Relaxed structures from a DFT study of an ordered monolayer of the thiol C18H38S (R-SH → RS* + H*, R = octadecyl, H* on a surface anion) on bare α-Al2O3(0001)

They can include metastable forms, forms that only their symmetry keeps from distorting, and reference structures, such as a clean host or a free molecule. Many lattices were held, and may come from another functional. Learned potentials proposed many of the starting structures, and made any amorphous part.

A slab (16 Al, 18 C, 38 H, 24 O and 1 S atoms), relaxed in rev-vdW-DF2 with the first 10 atoms held:
97
Lattice="2.6948 7.7793 0 -4.4914 1.5559 0 0 0 48" pbc="T T F"
Al -4.49 1.556 1
Al -0.897 4.668 1
O -1.574 0.59 1.137
O -3.192 2.625 1.137
O -0.621 3.009 1.137
O -2.472 5.258 1.137
O 0.401 5.737 1.137
O -1.519 7.677 1.137
Al -3.592 4.149 2.002
Al 0.001 7.261 2.002
Al -1.791 2.083 2.304
Al 1.794 5.179 2.302
O -0.24 1.61 3.324
O -2.213 3.668 3.28
O 0.594 4.069 3.308
O -1.097 6.285 3.294
O 1.435 6.787 3.323
O -0.27 8.703 3.304
Al -4.447 1.56 4.242
Al -0.946 4.646 4.22
Al 0.021 7.255 4.519
Al 0.868 2.61 4.673
O -2.287 5.174 5.449
O -3.4 2.525 5.489
O -0.644 3.269 5.506
O 0.255 5.764 5.603
O -1.437 7.855 5.569
O 1.235 8.189 5.663
Al -2.701 6.64 6.506
Al -1.789 2.191 6.666
Al -4.424 1.739 6.895
Al -0.921 4.664 6.921
Al -0.039 7.327 7.096
O -1.296 6.267 7.638
O -2.959 1.159 7.686
O -0.359 1.672 7.698
O -2.129 3.645 7.676
O 0.634 4.274 7.667
O 1.563 6.74 7.727
Al 0.892 2.702 8.467
H 1.704 6.399 8.636
H -2.167 2.365 10.052
S -3.453 4.374 10.646
H -1.772 9.278 10.644
H 0.095 7.647 10.942
C -2.696 2.711 10.954
C -3.706 1.675 11.432
H -1.923 2.874 11.72
C -0.343 8.136 11.837
H -2.143 6.918 11.882
H -0.236 5.328 12.106
H -4.262 2.084 12.296
C -1.291 7.168 12.543
H 0.511 8.358 12.506
C -0.613 5.874 12.994
H -2.429 4.721 13.179
H -0.408 3.161 13.348
H -1.726 7.679 13.425
H 0.279 6.118 13.604
C -1.537 4.952 13.79
H -2.664 2.447 14.229
C -0.865 3.65 14.23
H -0.698 0.879 14.462
H -1.917 5.493 14.68
C -1.822 2.674 14.912
H -0.023 3.879 14.912
C -1.155 1.368 15.346
H -0.252 7.93 15.338
H 1.697 6.359 15.604
H -2.281 3.162 15.795
H -0.314 1.594 16.03
C 0.583 8.168 16.026
H -0.543 5.666 16.521
C 1.253 6.871 16.48
H 1.413 4.1 16.802
H 0.118 8.664 16.901
H 2.103 7.112 17.148
C 0.3 5.914 17.195
H -0.852 3.448 17.703
C 0.963 4.621 17.67
H -3.404 3.406 17.974
H -0.156 6.433 18.062
H -2.685 6.419 18.346
C -0.005 3.675 18.38
H -1.201 1.217 18.834
C 0.632 2.365 18.844
H -1.107 8.916 19.1
H -0.449 4.195 19.252
C -0.36 1.422 19.525
H -3.023 4.141 19.535
C -4.237 1.652 19.977
H 1.09 6.731 20
H -0.808 1.933 20.4
H -3.391 1.854 20.658
C 1.941 6.954 20.664
H -2.092 7.551 20.956
H 1.534 7.424 21.576

A slab (16 Al, 18 C, 38 H, 24 O and 1 S atoms), relaxed in rev-vdW-DF2 with the first 10 atoms held:
97
Lattice="2.6948 7.7793 0 -4.4914 1.5559 0 0 0 48" pbc="T T F"
Al -4.49 1.556 1
Al -0.897 4.668 1
O -1.574 0.59 1.137
O -3.192 2.625 1.137
O -0.621 3.009 1.137
O -2.472 5.258 1.137
O 0.401 5.737 1.137
O -1.519 7.677 1.137
Al -3.592 4.149 2.002
Al 0.001 7.261 2.002
Al -1.791 2.083 2.303
Al 1.793 5.178 2.302
O -0.239 1.614 3.321
O -2.212 3.671 3.281
O 0.595 4.071 3.312
O -1.095 6.283 3.297
O 1.435 6.785 3.321
O -0.271 8.702 3.301
Al -4.448 1.563 4.236
Al -0.947 4.646 4.226
Al 0.024 7.254 4.516
Al 0.87 2.614 4.674
O -3.392 2.525 5.481
O -0.641 3.274 5.511
O -2.287 5.174 5.459
O 0.259 5.768 5.618
O -1.432 7.85 5.57
O 1.245 8.191 5.642
Al -2.699 6.636 6.526
Al -1.788 2.191 6.659
Al -4.421 1.732 6.876
Al -0.918 4.659 6.937
Al -0.038 7.317 7.084
O -2.954 1.152 7.668
O -0.358 1.664 7.682
O -2.13 3.639 7.688
O 0.636 4.265 7.692
O -1.291 6.263 7.652
O 1.568 6.738 7.712
Al 0.882 2.684 8.481
H 1.728 6.476 8.646
H -0.545 0.263 9.999
H -2.38 2.152 9.952
H -1.254 8.212 10.337
S -3.569 4.161 10.681
C -1.6 9.197 10.719
C -3.093 2.369 10.761
H 0.233 6.918 11.323
H 1.332 5.535 11.471
H -2.541 2.25 11.708
C 1.015 6.473 11.972
C 2.207 7.424 12.066
H -0.806 0.621 12.479
H -1.593 5.646 12.633
H -0.49 4.273 12.653
H -1.544 8.568 12.78
C -0.789 5.171 13.227
C 0.406 6.119 13.33
H -2.151 2.852 13.92
H -3.313 4.185 13.877
H 0.106 7.048 13.855
H 1.19 5.655 13.961
C -2.496 3.744 14.482
C -1.341 4.741 14.586
H -0.526 1.181 15.157
H -3.85 1.408 15.165
H -0.525 4.291 15.187
H -1.675 5.633 15.153
C -4.187 2.293 15.741
C -3.04 3.299 15.839
H -2.217 2.858 16.436
H -3.38 4.189 16.407
H 1.672 6.166 16.434
H 0.498 7.487 16.439
C 1.336 7.047 17.016
C -0.218 0.281 17.104
H -0.554 1.165 17.681
H -3.874 1.397 17.685
H 0.03 4.685 17.712
H -1.147 6.002 17.697
C -0.315 5.567 18.286
C 0.822 6.585 18.381
H -2.806 4.524 18.942
H -1.631 3.206 18.981
H 1.66 6.147 18.959
H 0.48 7.465 18.961
C -1.982 4.093 19.545
C -0.844 5.11 19.646
H -0.014 1.486 20.198
H -0.014 4.675 20.236
H -1.194 5.993 20.217
H -3.325 1.717 20.266
C -3.664 2.631 20.781
C -2.529 3.647 20.901
H -1.706 3.218 21.502
H -2.882 4.536 21.457
H -4.053 2.334 21.768

A slab (16 Al, 18 C, 38 H, 24 O and 1 S atoms), relaxed in rev-vdW-DF2 with the first 10 atoms held:
97
Lattice="2.6948 7.7793 0 -4.4914 1.5559 0 0 0 48" pbc="T T F"
Al -4.49 1.556 1
Al -0.897 4.668 1
O -1.574 0.59 1.137
O -3.192 2.625 1.137
O -0.621 3.009 1.137
O -2.472 5.258 1.137
O 0.401 5.737 1.137
O -1.519 7.677 1.137
Al -3.592 4.149 2.002
Al 0.001 7.261 2.002
Al -1.799 2.067 2.303
Al -2.689 6.75 2.304
O -0.197 1.616 3.296
O -2.157 3.673 3.322
O 0.628 4.035 3.302
O -1.137 6.28 3.323
O 1.381 6.781 3.282
O -0.303 8.738 3.312
Al -0.854 4.673 4.238
Al 2.647 7.758 4.224
Al -3.569 4.142 4.516
Al -0.028 7.28 4.674
O -1.389 0.507 5.456
O 0.201 5.637 5.484
O -1.54 7.941 5.511
O -3.335 2.655 5.613
O -0.533 3.183 5.569
O -2.349 5.078 5.646
Al -1.801 1.97 6.519
Al 1.807 5.304 6.661
Al -0.827 4.847 6.88
Al 2.676 7.772 6.933
Al 0.86 2.653 7.086
O -0.393 1.597 7.649
O -2.956 1.157 7.684
O -2.026 3.627 7.713
O 0.64 4.267 7.671
O -1.255 6.335 7.685
O 1.466 6.753 7.688
Al -0.013 7.358 8.476
H -1.873 3.339 8.64
H -1.096 4.748 9.906
H 1.409 5.411 10.054
H 0.016 3.548 10.62
S 0.029 7.335 10.674
C -0.454 4.54 10.785
C 0.651 5.595 10.831
H -3.005 3.467 11.067
H -1.833 2.374 11.817
H 1.178 5.56 11.798
C -2.358 3.339 11.963
C -1.334 4.472 12.029
H -1.844 5.443 12.172
H -0.377 0.598 12.275
H -0.692 4.329 12.918
H -0.972 8.914 13.063
C -4.228 2.082 13.176
C -3.242 3.248 13.207
H 0.697 2.645 13.335
H 0.443 7.145 13.512
H -2.592 3.157 14.099
H 1.66 6.11 14.276
C -0.617 0.448 14.423
C 1.095 7.056 14.401
H -1.182 1.395 14.539
H -1.439 5.915 14.759
H 0.026 0.369 15.322
H -0.217 4.852 15.467
C -0.765 5.802 15.63
C 0.23 6.962 15.657
H -0.323 7.914 15.792
H -3.301 4.677 16.036
H 0.883 6.863 16.546
H -2.071 3.59 16.69
C -2.605 4.541 16.887
C -1.597 5.69 16.907
H -2.134 6.645 17.077
H -0.654 1.883 17.331
H -0.919 5.567 17.773
H -3.898 2.322 17.893
C 0.07 1.709 18.15
C -3.407 4.408 18.182
H 0.558 3.805 18.388
H 0.234 8.377 18.635
H -2.709 4.258 19.03
H 1.497 7.228 19.09
C 0.989 8.159 19.415
C -0.685 1.517 19.466
H -1.198 2.46 19.737
H -1.525 6.988 19.935
H 0.043 1.321 20.277
H -0.254 5.822 20.364
C -0.736 6.765 20.672
C 0.284 7.902 20.747
H -2.913 1.052 21.077
H 1.043 7.673 21.518
H -1.223 6.589 21.644

A slab (16 Al, 18 C, 38 H, 24 O and 1 S atoms), relaxed in rev-vdW-DF2 with the first 10 atoms held:
97
Lattice="2.6948 7.7793 0 -4.4914 1.5559 0 0 0 48" pbc="T T F"
Al -4.49 1.556 1
Al -0.897 4.668 1
O -1.574 0.59 1.137
O -3.192 2.625 1.137
O -0.621 3.009 1.137
O -2.472 5.258 1.137
O 0.401 5.737 1.137
O -1.519 7.677 1.137
Al -3.592 4.149 2.002
Al 0.001 7.261 2.002
Al -1.796 2.073 2.3
Al 1.797 5.187 2.302
O -0.212 1.62 3.3
O -2.188 3.667 3.308
O 0.614 4.04 3.293
O -1.122 6.291 3.303
O 1.397 6.78 3.298
O -0.285 8.715 3.297
Al -0.888 4.675 4.197
Al 2.692 7.772 4.182
Al -3.585 4.149 4.611
Al -0.01 7.251 4.647
O -1.405 0.503 5.489
O -3.379 2.515 5.528
O -0.608 3.213 5.512
O -2.312 5.141 5.527
O 0.212 5.616 5.489
O -1.516 7.908 5.522
Al -1.775 2.082 6.427
Al 1.787 5.21 6.543
Al -0.918 4.695 6.801
Al 2.627 7.758 6.775
O 1.517 6.688 7.643
O -2.975 1.066 7.746
O -0.407 1.513 7.68
O -2.05 3.51 7.679
O 0.587 4.28 7.705
O -1.316 6.205 7.66
Al 0.879 2.623 7.862
Al -0.003 7.064 8.401
H -2.835 1.601 8.56
H -0.447 0.173 9.909
H -1.638 2.365 10.408
H 0.823 2.535 10.595
S -0.016 7.329 10.586
C 1.648 8.092 10.82
C -1.14 1.781 11.208
C 0.223 2.4 11.531
H -0.408 4.475 11.623
H 2.152 7.519 11.613
H -2.421 6.105 11.847
H -1.789 1.871 12.099
H -3.681 3.247 12.145
C 0.107 3.735 12.264
C 1.443 4.312 12.728
H 0.701 6.316 13.001
H -0.546 3.58 13.146
H -1.225 7.849 13.15
H -2.493 5.101 13.304
C 1.276 5.571 13.579
H -0.781 0.457 14.019
C -1.888 7.741 14.029
H -2.757 2.047 14.247
H 0.654 5.336 14.466
H -1.365 7.045 14.713
C 2.442 7.545 14.706
C -3.416 1.948 15.133
H 0.418 2.456 15.113
H -1.573 4.049 15.39
H 1.782 7.446 15.591
H -2.888 1.257 15.819
C -3.567 3.311 15.806
C -2.24 3.916 16.265
H -2.908 5.973 16.319
H -0.399 5.987 16.598
H 0.248 1.656 16.678
H -1.722 3.198 16.931
C -2.398 5.253 16.987
C -1.077 5.856 17.465
H -1.777 7.901 17.498
H 0.735 7.955 17.764
H -3.075 5.121 17.855
H -0.567 5.143 18.141
C -1.252 7.199 18.174
H -3.357 2.091 18.629
C 0.061 7.832 18.635
H -0.857 2.195 18.898
H -1.92 7.065 19.048
C -2.826 1.406 19.319
H 0.583 7.14 19.324
C -1.521 2.062 19.773
H -2.264 4.114 19.798
H -3.495 1.282 20.193
H -0.986 1.376 20.455
C -1.738 3.409 20.463
H -0.783 3.874 20.757
H -2.351 3.293 21.372
